Calculated properties

Task: estimate the r2SCAN result for a (010)-oriented surface of V3W3Cr2 intermetallic [Immm, no. 71] (slab thickness = 10.7 Å).
Answer: work function 4.85 eV

Q: What does r2SCAN give for Ca2LaBiO6 (calcium lanthanum bismuth oxide) [R-3, no. 148]?
A: The energy of formation is -2.58 eV per atom.